DFT results

hexagonal LaCeCl6 in No. 174 was studied in MACE-MPA-0 (machine-learned potential), where its shear modulus (VRH average) equals 18.45 GPa, its VRH-averaged elastic modulus E equals 47.21 GPa, its c11 equals 50.90 GPa, its c12 equals 19.44 GPa, its c13 equals 30.69 GPa and its c33 equals 66.84 GPa.

cubic Zr6AlSn in No. 200 was studied in rev-vdW-DF2 (remark: doubtful: it includes the strain energy of another functional's geometry), where its ΔEf equals -0.29 eV/atom.

Within HSEsol, a 2D slab of PbI2 (lead iodide) (parallel bilayer, I-on-I stacking) is found to have a computed Eg (direct) of 3.305 eV.

Within rev-vdW-DF2, a sheet of Ge2SbBiSe5 (two layers, parallel, Se over Se) (remark: doubtful) is found to have a VBM depth below vacuum of 5.46 eV.

AgAuYTlO4 in P-6m2 (2 + 2 superlattice) was studied in DFT-PBEsol, where its ΔEf equals -1.37 eV/atom.

Cd2Zn2Se2TeS in P3m1 (2 + 2 superlattice) was studied in DFT-PBEsol, where its conduction-band effective mass equals 0.08 m0.

HfZrTaNbSe8 in P2/m (1 + 1 superlattice) was studied in r²SCAN+D3(BJ), where its ΔEf equals -1.22 eV/atom.

A 2D slab of GeSb2Se4 was studied in rev-vdW-DF2, where its ΔEf equals -0.20 eV/atom.

Within DFT-PBEsol, AgPt in Pmmn (2 + 2 superlattice) is found to have a calculated density of 16.01 g/cm³, an average nearest-neighbor distance of 2.757 Å, a lattice parameter a of 2.757 Å, a unit-cell edge length b of 4.015 Å, a lattice parameter c of 5.677 Å and an average distance between Pt and its 12 nearest neighbours of 2.804 Å.

orthorhombic Sn2Si2CGe3 in No. 25 was studied in MACE-MPA-0 (machine-learned potential), where its volume equals 21.6 Å³ per atom.

Within PBE+D3(BJ), hexagonal NbMoSe2S2 in No. 187 ((2+2) SL) is found to have a ΔEf of -0.93 eV/atom.

Within DFT-HSE06, a sheet of InS (two layers, parallel, S over S) is found to have a computed Eg (direct) of 2.449 eV.